Simulation summary

Formula & Symmetry & Case & Theory & Remark & Result \\
\hline
FePd5 & P-62m & - & DFT-PBEsol & - & spin polarization near the Fermi level -42.84 %; modulus of rigidity (Hill average) 64.20 GPa; Hill-averaged Young's modulus 174.1 GPa; elastic constant C11 297.5 GPa; elastic constant C12 163.3 GPa; elastic constant C13 140.2 GPa \\
HfIrPtNi & Pmmm & - & rMS-RPBEl & - & spin polarization near the Fermi level -38.48 %; maximum local spin moment 0.461 μ_B \\
Ni2Ta4S7O5 & Amm2 & - & DFT (r2SCAN) & doubtful & spin polarization near the Fermi level 12.62 % \\
Y2Fe4SiGe3 & Amm2 & - & DFT-PBEsol & doubtful & spin polarization near the Fermi level -29.31 % \\
InMnSn & P4/nmm & - & AM05 & doubtful & spin polarization near the Fermi level -26.60 % \\
Ti2Cu3Ga & P4/mmm & - & rVV10 & - & spin polarization near the Fermi level 2.30 %; maximum local spin moment 0.376 μ_B \\
Ta2NbVS8 & Pmm2 & - & rVV10 & doubtful & spin polarization near the Fermi level -9.62 % \\
Er3InC & Pm-3m & using the Er3InO cell parameters & DFT-PBEsol & - & spin polarization near the Fermi level -80.67 %; maximum local spin moment 2.652 μ_B \\